Computed values

At the HSE06-D3(BJ)//r²SCAN+rVV10 with a CCSD(T) cluster correction level, the etch step (*O)Si(OH)3 + H2O(g) + H2O(g) → *OH + H2O(g) + Si(OH)4(g) (H2O breaking the last Si-O back bond, with a second H2O as the proton's relay; once the site has reacted with 2 H2O) on a-SiO$_2$ with 4.1 surface OH sites per nm² (scission of the 1.63 Å bond at the Si with starting Si-O bonds of 1.62, 1.63, 1.63 and 1.63 Å, in-plane cell area 1.45 nm²) (remark: not checked against measurements; one patch of a glass that a learned potential made; one site of one small amorphous model; the surface is metastable, as it has a lower form) shows a co-adsorption energy of both molecules before reaction (negative if bound) of -1.28 eV, a reaction energy (from the separated reactants to the separated products) of 0.83 eV, a reaction energy (from the separated reactants to the adsorbed products, before desorption) of -0.78 eV and a desorption energy of both gaseous products of 1.60 eV.

According to HSE06-D3(BJ)//r²SCAN+rVV10 with a ωB97M-V cluster correction, the etch step (*N)SiF3 + HF(g) + NH3(g) → *NH + NH3(g) + SiF4(g) (HF breaking the last Si-N back bond, with NH3 as the proton's relay; once the site has reacted with 2 HF; the site also has a dative bond to *NH2) on NH$_2$/NH-terminated β-Si$_3$N$_4$(10$\bar{1}$0) (4.5 NH$_2$/nm², 4.5 NH/nm²) (supercell cross-section 1.32 nm²) (remark: not checked against measurements) has a co-adsorption energy of both molecules before reaction (negative if bound) of -1.38 eV, a reaction energy (from the separated reactants to the separated products) of -0.31 eV, a reaction energy (from the separated reactants to the adsorbed products, before desorption) of -1.90 eV and a desorption energy of both gaseous products of 1.59 eV.

According to HSE06-D3(BJ)//r²SCAN+rVV10 with a ωB97M-V cluster correction, the etch step (*Ge)2(*GeH)GeF + HF(g) + NH3(g) → (*Ge)2GeF2 + *GeH2 + NH3(g) (HF breaking the Ge-Ge dimer bond, with NH3 as the proton's relay) on Ge(100)-(2×1), with one H on each dimer atom (1.28 nm² cell) (remark: not checked against measurements) has a co-adsorption energy of both molecules before reaction (negative if bound) of -1.04 eV.